Crystal & System & Functional & Remark & Result \\
\hline
reconstructed NH₂,NH-terminated amorphous Si₃N₄ after addition of HCl at 6.9 per nm² & recoil ejection of SiCl2 from the surface, SiCl₂ given 28.07 eV along the outward surface normal as one unit, bound by 2 Si-N bonds, Si 4.09 Å beneath the top atom, 1.16 nm² cell, T = 0 K, one MD run, leaving fragment counted as the kicked atoms and any ligands that stayed on them, without those that detached & r2SCAN molecular dynamics & a learned potential made the glass & kinetic energy of the departing fragment along the normal (at 61.04 fs) 11.13 eV; kinetic energy of the departing fragment along the normal (at 71.54 fs) 9.85 eV; kinetic energy of the departing fragment along the normal (at 83.54 fs) 8.71 eV; kinetic energy of the departing fragment along the normal (at 104.54 fs) 3.71 eV; kinetic energy of the departing fragment along the normal (at 118.04 fs) 4.14 eV \\
amorphous Al₂O₃ with fluorine, reconstructed & recoil ejection of AlF from the surface, AlF (bridging ligands included) given a 21.05 eV kick normal to and out of the surface, 4 Al-O, 1 Al-F and 1 F-Al bonds to the surface, Al lying 2.99 Å below the top atom, 1.11 nm² lateral cell, 0 K, one MD run, desorbing fragment = kicked atoms with retained ligands, minus any that broke loose & r2SCAN molecular dynamics & a learned potential made the glass & kinetic energy of the departing fragment along the normal (at 5.82 fs) 19.22 eV; kinetic energy of the departing fragment along the normal (at 12.01 fs) 16.03 eV; kinetic energy of the departing fragment along the normal (at 17.57 fs) 13.31 eV; kinetic energy of the departing fragment along the normal (at 24.92 fs) 10.16 eV; kinetic energy of the departing fragment along the normal (at 33.44 fs) 7.18 eV; kinetic energy of the departing fragment along the normal (at 44.22 fs) 4.49 eV \\
initially bare Ge(100), with buckled dimers (p(2×2)), then modified (added O: 3.1 per nm²) & recoil ejection of Ge from the surface, kick along the outward normal to the Ge atom, which has 1 Ge-Ge and 3 Ge-O bonds to the surface and is outermost, 1.28 nm² cell at 0 K, one trajectory after a recoil of 4.322 eV, the departing fragment being the kicked atoms with any ligands that hung on them, less any that have broken away & r2SCAN molecular dynamics & may be off, as the trajectory didn't conserve energy well & kinetic energy of the departing fragment along the normal (at 16.39 fs) 3.30 eV; kinetic energy of the departing fragment along the normal (at 34.39 fs) 2.08 eV; kinetic energy of the departing fragment along the normal (at 58.39 fs) 1.40 eV; kinetic energy of the departing fragment along the normal (at 88.39 fs) 0.97 eV; kinetic energy of the departing fragment along the normal (at 124.39 fs) 0.64 eV; kinetic energy of the departing fragment along the normal (at 169.39 fs) 0.36 eV \\
surface obtained by adding 10.7 H atoms per nm² to bare Mo(110) & recoil ejection of MoH from the surface, MoH with its shared ligands kicked outward normal to the surface, its Mo bonded to 10 surface Mo and 2 surface H atoms, its H atoms making 2 bonds to surface Mo, Mo 1.06 Å under the uppermost atom, 0.84 nm², 0 K, one run at 8.915 eV recoil, fragment being the kicked atoms carrying any ligands that held on, minus any that split away & r2SCAN molecular dynamics & - & kinetic energy of the departing fragment along the normal (at 13.89 fs) 7.55 eV; kinetic energy of the departing fragment along the normal (at 27.09 fs) 6.03 eV; kinetic energy of the departing fragment along the normal (at 40.98 fs) 5.06 eV; kinetic energy of the departing fragment along the normal (at 57.6 fs) 3.82 eV; kinetic energy of the departing fragment along the normal (at 77.4 fs) 2.68 eV; kinetic energy of the departing fragment along the normal (at 101.6 fs) 1.70 eV \\